Computed values

When gaseous AlCl3(py) (name: trichloro(pyridine)aluminium) is calculated with G0W0@ωB97X-D3(BJ)//ωB97X-D3(BJ) (remark: not checked against measurements), the binding energy of occupied level 20, counted from the highest, with levels of like energy grouped is 26.7 eV and the binding energy of occupied level 21, counted from the highest, with levels of like energy grouped is 30.9 eV. We ran G0W0@ωB97X-D3(BJ)//ωB97X-D3(BJ) on gaseous SOF3 (name: trifluorooxosulfur) (remark: not checked against measurements) and found that its binding energy of occupied level 20, counted from the highest, with levels of like energy grouped is 41.0 eV.